First-principles data

Q: What does r²SCAN give for Cs2B12H12 (Fm-3)?
A: The total magnetic moment per atom is 0.00 Bohr magnetons per atom.

Q: What does r²SCAN give for BeSi4O9 (Ccc2)?
A: The calculated band-gap energy is 6.38 eV.

Task: estimate the r²SCAN result for InAl2N3 (Cmc21).
Answer: density 4.92 g cm⁻³, formation energy with respect to competing phases 7 meV atom⁻¹ and cohesive energy 5.10 eV atom⁻¹

Task: estimate the r²SCAN result for CoTiN2 (I-42d).
Answer: calculated band-gap energy 0.67 eV

Task: estimate the r²SCAN result for the (110) half-Heusler HfRhSb surface.
Answer: surface energy σ 1.74 J/m²

Q: What does r²SCAN give for Zn5Ga10Ge5As4P16 (I-4)?
A: The calculated band-gap energy is 1.53 eV.

Q: What does r2SCAN+rVV10 give for Y4GaS3 (I4/mmm)?
A: The E_surf for the lowest-energy termination of the most easily formed face is 0.92 J/m² and the WF of the most easily formed facet in its most stable termination is 3.10 eV.

Q: What does r²SCAN give for LaPd4As2 (P42/mnm)?
A: The calculated band-gap energy is 0.00 eV.

Task: estimate the r²SCAN result for Bi2Si3O9 (P63/m).
Answer: electron effective mass m* 0.88 m₀

Q: What does r²SCAN give for the (213) Pd2CuGa surface (I4/mmm)?
A: The work function is 4.57 eV.

Q: What does GGA-PBEsol give for Ca3SiO (Pm-3m)?
A: The formation energy from the elements is -1.54 eV atom⁻¹.

Q: What does the study of adsorption in HSE06 (starting from r2SCAN+rVV10's structures) give for the (110) Ag2ScIn2TaS8 surface (P2221) (slab: large)?
A: The ΔE_ads(CO) at the HSE06 level is -0.48 eV.

Q: What does r²SCAN give for EuZn7Ni8(CN)32 (I-42m)?
A: The atomic volume is 18.3 A^3/atom.

Q: What does r2SCAN+U+rVV10 give for the (100) NiAs2O4 surface (P42/mbc)?
A: The surface energy σ is 0.68 J/m².

Task: estimate the r2SCAN+rVV10 result for the (201) surface of Cs2WO4 (Pnma).
Answer: surface energy σ 0.37 J/m²

Task: estimate the r2SCAN+rVV10 result for BaLu2Hf4S12 (C2/m).
Answer: atomic volume 25.1 A^3/atom

Q: What does HSE give for CaAsOF5 (P1)?
A: The calculated band-gap energy is 5.73 eV.

Task: estimate the r²SCAN result for eta-Zr3V3N.
Answer: maximum on-site magnetic moment 1.74 μB, J_s 0.01 T and magnitude of the spin polarization at the Fermi level 35 %

Q: What does r2SCAN+rVV10 give for Sc5Te4Se4 (P1)?
A: The elastic shear modulus is 20 GPa and the E-modulus is 52 GPa.

Q: What does r2SCAN+rVV10 give for NaTaSe2 (P-6m2)?
A: The bulk modulus K is 74 GPa.

Q: What does r²SCAN give for the (121) Y5Ni10Al2 surface (Imm2) (NSP calculation)?
A: The surface energy σ is 1.65 J/m².

Q: What does r2SCAN+rVV10 give for K2ScSb3Se4 (R-3m)?
A: The atomic volume is 27.8 A^3/atom.

Task: estimate the r²SCAN result for the (110) LuCuHfS4 surface (P4122) (another termination).
Answer: surface energy σ 0.69 J/m²

Q: What does r²SCAN give for Mg4Co7P6 (Im-3m)?
A: The atomic volume is 12.0 A^3/atom.